Computed values

monoclinic Zr2TiS4Se2 (space group Cm) was studied in r2SCAN-L, where its hole effective mass m_h* harmonically averaged over directions equals 0.445 mₑ.
monoclinic PbAtI (space group Cm) was studied in DFT (r2SCAN), where its hole effective mass m_h* harmonically averaged over directions equals 0.702 mₑ.
monoclinic LuAlTa2O8 (space group P2) was studied in DFT (r2SCAN), where its hole effective mass m_h* harmonically averaged over directions equals 1.711 mₑ, its Voigt–Reuss–Hill shear modulus equals 71.77 GPa, its Hill-averaged Young's modulus equals 192.7 GPa, its VRH Poisson's ratio equals 0.343, its polycrystalline longitudinal sound velocity equals 5.958 km/s and its polycrystalline shear wave velocity equals 2.915 km/s.
Cs2CaCl2I2 (space group I4/mmm) was studied in hybrid DFT (HSE06), where its hole effective mass m_h* harmonically averaged over directions equals 1.316 mₑ.